First-principles data

PBEsol run on orthorhombic Si8CGe7 (No. 38) finished: cell volume per atom = 19.7 A^3/atom